First-principles data

We ran r²SCAN+rVV10 on a neutral Ta-on-W antisite (next to 3 Se and 3 Te) in TaW3Se5Te3 (Pm) (24-atom cell) and found that its average DOS within approximately ±0.4 eV of the Fermi level is 0.346 states/eV per atom.
When a Zn substitutional on Al (4-fold site) in Al2Ca2O5 (#69) (substituted fraction x = 1/8) is calculated with optB88-vdW (remark: doubtful: the moment doesn't fit the electron count, so bands are partly filled on this k-mesh), the total spin moment ms of the cell is 0.760 μ_B and the max. atomic spin moment ms is 0.089 μ_B.
We ran HISS on a (11-20)-oriented surface of CScSeY (#160) (5.4 Å thick film) and found that its calculated energy band gap is 1.41 eV.
When a neutral interstitial H atom in N2STe2Y4 (#12) (27-atom host supercell) is calculated with r2SCAN (remark: doubtful), the total spin moment ms of the cell is 0.169 μ_B and the max. atomic spin moment ms is 0.010 μ_B.
We ran HSE06 on AuNi5 (#65) (remark: doubtful: the cell isn't fully relaxed) and found that its average DOS within approximately ±0.4 eV of the Fermi level is 0.277 states/eV per atom, its spin polarization P close to the Fermi level is -23.89 % and its max. atomic spin moment ms is 1.032 μ_B.
When a (010) film of WIrRh (about 9 Å thick (on the ordered crystal's own axes), with Ru for the outermost Ir) is calculated with r2SCAN, the average DOS within approximately ±0.2 eV of the Fermi level is 1.113 states/eV per atom.
When a neutral Sn vacancy (14-fold site) in AuSn3 (#5) (Sn-rich case, periodic cell with 32 atoms) is calculated with PBEsol (remark: doubtful), the defect formation energy is 0.56 eV.
When a (11-20)-oriented surface of ordered Mg0.4Cd0.6S0.2Se0.8 (#160) (6.3 Å thick film) is calculated with HISS, the VBM depth below vacuum is 6.65 eV.
When Co2Pd3 (#166) is calculated with PBEsol+DMFT, the max. long-lived d moment (PM state) is 1.495 μ_B, the max. d-shell μ_inst is 1.902 μ_B and the m*/m_band is 3.058.
When AgAuLa2Mg4 (#38) is calculated with mBEEF, the average DOS within approximately ±0.4 eV of the Fermi level is 0.628 states/eV per atom.
We ran r2SCAN on a neutral Ni vacancy (site 2 of 4) in HfMg3Ni8 (#8) (36-atom simulation cell, with respect to the elemental phases) and found that its defect formation energy is 1.58 eV.
When the (11-20) surface of BaMgBiH (P3m1) (4.8 Å film) is calculated with MS-PBEl, the calculated minimum vertical band gap is 1.429 eV.
We ran r2SCAN on Rh6ScZr5 (#65) and found that its a-axis length is 4.637 Å, its lattice parameter b is 13.93 Å, its lattice constant c is 6.509 Å, its density is 8.837 g cm⁻³, its average nearest-neighbor distance is 2.826 Å and its minimum interatomic distance is 2.816 Å.
We ran r2SCAN on a (010)-oriented surface of Ge4Ta3Zr2 (#14) (10.4 Å thick film) and found that its calculated energy band gap is 0.00 eV.
We ran PBEsol on a (10-11)-oriented surface of CoNi (#164) (8.2 Å thick film) and found that its average nearest-neighbor distance is 2.372 Å, its height difference between the highest and lowest nuclei in the film is 7.799 Å and its minimum interatomic distance is 2.347 Å.
When a (110)-oriented surface of Al3Au4 (#139) (12.2 Å thick film) is calculated with PBEsol (remark: doubtful), the average DOS within approximately ±0.2 eV of the Fermi level is 0.308 states/eV per atom.
When a (100)-oriented surface of Ag2S3Si (#36) (11.4 Å thick film) is calculated with LDA, the VBM depth below vacuum is 5.95 eV.
We ran SevenNet-0+D3(BJ) (machine-learned potential) on a two-dimensional crystal of ordered In0.75Ga0.25Se0.5S0.5 (#6) (2-layer slab) and found that its cleaving energy is 0.29 J/m2.
We ran PBEsol on GaAl3B4CN7 (P1) (far pair) (remark: doubtful: the cells may differ in a second way, such as a distortion that only some of them made, so their differences needn't come from the stated change) and found that its energy change ΔE on forming the pair from isolated defects is -1.727 eV.
When a neutral S-on-Al antisite defect in AlS2Sn (#166) (28-atom host supercell) is calculated with r2SCAN, the average DOS within approximately ±0.4 eV of the Fermi level is 0.146 states/eV per atom.
When a neutral Mg-on-Ru antisite defect in AsMgRu (#62) (24-atom simulation cell, with respect to the elemental phases) is calculated with HSE06 (remark: doubtful: it includes the strain energy of another functional's geometry), the defect formation energy is 1.02 eV.
When a neutral Ga-on-Au antisite defect (site 2 of 4) in Au4Ga3Sn3 (#156) (40-atom simulation cell, with respect to the elemental phases) is calculated with vdW-DF2 (remark: doubtful: it includes the strain energy of another functional's geometry), the defect formation energy is 0.59 eV.
We ran HSEsol on LaP2Pd4 (#136) and found that its average DOS within approximately ±0.4 eV of the Fermi level is 0.407 states/eV per atom.
We ran HISS on a (110)-oriented surface of Co5Si (#123) (3.6 Å thick film) and found that its calculated energy band gap is 0.00 eV.
We ran HSE06 on a (11-20)-oriented surface of AsCNbTi (#164) (6.5 Å thick film) and found that its workfunction is 4.25 eV.
When a neutral Al vacancy (site 7 of 7) in Al13Mg3 (#38) (Mg-rich case, periodic cell with 32 atoms) is calculated with WC (remark: doubtful: it includes the strain energy of another functional's geometry), the defect formation energy is 0.87 eV.
When O3RbU (#221) is calculated with PBE0, the calculated energy band gap is 4.24 eV.
We ran LDA on a (110)-oriented surface of Br6Cs2NaTi (#225) (7.7 Å thick film) and found that its magnetization M is 0.10 μ_B/atom.
We ran r2SCAN on BiCa5Ir2 (#69) and found that its average DOS within approximately ±0.4 eV of the Fermi level is 0.414 states/eV per atom.
When a C substitutional on B in BCaSi (#187) (x_C = 12.5%) is calculated with MN12-SX, the average DOS within approximately ±0.4 eV of the Fermi level is 0.275 states/eV per atom.
When ordered Ga0.2Al0.8P0.8Sb0.2 (#5) is calculated with PBEsol, the electron effective mass m* is 0.35 m₀.
When a (010)-oriented surface of CuF4Na2 (#14) (13.8 Å thick film) is calculated with LDA, the magnetization M is 0.14 μ_B/atom.